Simulation summary

| Formula | Space group | System | Theory | Remark | Result |
|---|---|---|---|---|---|
| Ti<sub>3</sub>ZrGe<sub>2</sub> | I4mm, No. 107 | - | DFT-r2SCAN | - | ρ<sub>calc</sub> 6.05 g/cm^3; ΔE vs. competing phases 33 meV/atom; cohesive energy per atom 5.29 eV atom⁻¹; DOS(E<sub>F</sub>) 0.55 per eV per atom |
| Mg<sub>3</sub>Y<sub>7</sub>Ge<sub>8</sub> | P2<sub>1</sub>, No. 4 | - | DFT-r2SCAN | - | ρ<sub>calc</sub> 5.29 g/cm^3; ΔE vs. competing phases 13 meV/atom; cohesive energy per atom 4.45 eV atom⁻¹; DOS(E<sub>F</sub>) 0.46 per eV per atom |
| PdRh<sub>24</sub>Co<sub>23</sub>As<sub>24</sub> | Pm, No. 6 | - | DFT-r2SCAN | - | E<sub>f</sub> -0.2 eV atom⁻¹ |
| lithium metasilicate | Cmc2<sub>1</sub>, No. 36 | - | DFT-r2SCAN | - | donor level depth E<sub>C</sub> − E<sub>D</sub> (hydrogenic model) 298.0 meV; donor Bohr radius 4.2 Å; effective static dielectric constant seen by a point charge 6.0 |
| GaGeO<sub>3</sub> | P2<sub>1</sub>/c, No. 14 | - | DFT-HSE06 | - | magnetic moment 0.0 μ_B/atom |
| alpha-zinc silicate | - | scandium replacing silicon | r²SCAN, against HSE06's band edges | - | E<sub>A</sub> − E<sub>V</sub> 1.89 eV; depth of the deepest CTL from the closest band edge 1.89 eV; peak emission energy E<sub>em</sub> of the defect 1.94 eV; classical carrier capture barrier ΔE<sub>b</sub> 0.93 eV |
| Hf<sub>3</sub>MgN | Pm-3m, No. 221 | - | r²SCANh | - | cell volume per atom 18 Å3/atom |
| V<sub>8</sub>In<sub>7</sub>PdO<sub>32</sub> | P-1, No. 2 | - | DFT-HSE06 | the magnetic order is undecided | magnetic moment 0.0 μ_B/atom |
| barium trimolybdate | P2<sub>1</sub>/c, No. 14 | potassium replacing barium | the study of a defect (r²SCAN, against HSE06's band edges) | - | defect formation enthalpy at mid-gap E<sub>F</sub> under the growth conditions most favourable to the defect 0.91 eV |
| GaBe<sub>2</sub>CuS<sub>4</sub> | I-42m, No. 121 | - | PBE0 | - | E<sub>f</sub> -0.9 eV atom⁻¹ |
| BeP2 | C2/c | - | r²SCAN+rVV10, averaged at 300 K | - | average hole effective mass 0.38 m0 |
| Ag2NiF4 | Pbam | - | DFT-HSE06 | - | theoretical E<sub>g</sub> (direct) 2.86 eV; theoretical fundamental gap including spin–orbit effects 2.66 eV |
| Bi<sub>3</sub>AsSe<sub>3</sub> | P2<sub>1</sub>/m, No. 11 | - | r²SCAN+rVV10 | - | ρ<sub>calc</sub> 7.49 g/cm^3; ΔE vs. competing phases 59 meV/atom; cohesive energy per atom 2.95 eV atom⁻¹ |
| Cd<sub>2</sub>HgMg<sub>2</sub>Se<sub>5</sub> | I-4m2, No. 119 | - | r²SCAN+rVV10 | - | magnetic moment 0.0 μ_B/atom |
| Ga<sub>3</sub>In<sub>2</sub>As<sub>3</sub>S<sub>3</sub> | Pmm2, No. 25 | - | r²SCAN+rVV10 | - | G-modulus 23 GPa; Young's modulus of elasticity 58 GPa |
| Tl<sub>3</sub>Pt<sub>2</sub> | R-3c, No. 167 | - | DFT-r2SCAN | - | ρ<sub>calc</sub> 13.40 g/cm^3; ΔE vs. competing phases 34 meV/atom; cohesive energy per atom 3.64 eV atom⁻¹; DOS(E<sub>F</sub>) 0.44 per eV per atom |